Computed values

r²SCAN run on Ca2AuGe (space group Fm-3m, No. 225) finished: magnetization M = 0.0 μB per atom
r2SCAN+rVV10 run on Na2AuBi (space group Cmcm, No. 63) finished: magnetization M = 0.0 μB per atom
r2SCAN+D4 run on tungsten(VI) dioxydiiodide (WO2I2) (space group Imm2, No. 44) finished: magnetization M = 0.0 μB per atom
r2SCAN+rVV10 run on Li6HgBi (space group P4/mmm, No. 123) finished: magnetization M = 0.0 μB per atom
r²SCAN run on YPaS2 (space group R-3m, No. 166) finished: magnetization M = 0.1 μB per atom
r2SCAN+rVV10 run on BaSiH6 (space group R-3m, No. 166) finished: magnetization M = 0.0 μB per atom
r2SCAN+rVV10 run on ScAlBr6 (space group R3, No. 146) finished: magnetization M = 0.0 μB per atom
r²SCAN run on YScS2 (space group R-3m) finished: magnetization M = 0.0 μB per atom
r²SCAN run on K3Cu3As2 (space group R-3m, No. 166) finished: magnetization M = 0.0 μB per atom
r2SCAN+rVV10 run on In2ZrS4Cl2 (space group C2/m, No. 12) finished: magnetization M = 0.0 μB per atom
HSE06 run on TlAsO3 (space group R-3) finished: magnetization M = 0.0 μB per atom
r²SCAN run on BaPbO2 (space group Fdd2) finished: magnetization M = 0.0 μB per atom
r²SCAN run on MgPdAg2 (space group P4/mmm, No. 123) finished: magnetization M = 0.0 μB per atom
PBEsol run on Sc2B (space group R-3m, No. 166) finished: magnetization M = 0.0 μB per atom
r2SCAN+rVV10 run on Na2Zn2AsP (space group P-6m2, No. 187) finished: magnetization M = 0.0 μB per atom
r²SCAN run on Ca2GaSn (space group Amm2, No. 38) finished: magnetization M = 0.0 μB per atom